(11-20)-oriented trigonal SrAg2Te2 surface (space group P-3m1, no. 164), 13.9 Å film; HSE06; surface energy: 0.35 J/m²
orthorhombic Be4SO3 (space group Imma, no. 74); SevenNet-0 (machine-learned potential) (remark: doubtful: the cell and its end members may not have kept one structure); energy of mixing from BeO and BeS in the P42/mnm structure: 237.2 meV/atom